First-principles data

Compound & Space group & Functional & net spin moment [μB per atom] \\
\hline
Y2Zr2N3 & C2/m, No. 12 & r2SCAN & 0.00 \\
FePdSe & P4/nmm & r2SCAN & 0.00 \\
Ag2Zn2GeSiTe6 & P1, No. 1 & r2SCAN & 0.00 \\
MnRh2O4 & P2/m, No. 10 & r2SCAN+U & 0.00 \\
Li3LaBi2Te2O12 & I4_1/acd, No. 142 & r2SCAN & 0.00 \\
SnTaO3N & Cm & r2SCAN & 0.00 \\
Os11IrSi12 & P1, No. 1 & r2SCAN & 0.00 \\
TaVMo2 & Fm-3m, No. 225 & r2SCAN & 0.00 \\